First-principles data

r2SCAN+rVV10 run on cluster of 6 Fe atoms on the bare GaAs(110) surface, most stable configuration found, no reaction with the surface (remark: this method missed its lab check; includes a change of depth between the clusters; a larger cell may hold a lower, longer shape; rests on an intact structure that is metastable against reacting with the surface) finished: dissociation energy into adsorbed 4-atom and 2-atom clusters = 0.79 eV
PBEsol run on a 6-atom Al cluster on bare rutile TiO2(110), lowest form found, unreacted with the surface (remark: the same calculation in r2SCAN+rVV10 missed its lab check; a much lower form counts as reacted only by a slightly stretched bond; includes a change of depth between the clusters; rests on an intact structure that is metastable against reacting with the surface; the program warned about an electronic state; depends on the slab's thickness) finished: dissociation energy into adsorbed 4-atom and 2-atom clusters = -5.48 eV, dissociation energy into adsorbed 3-atom and 3-atom clusters = -5.41 eV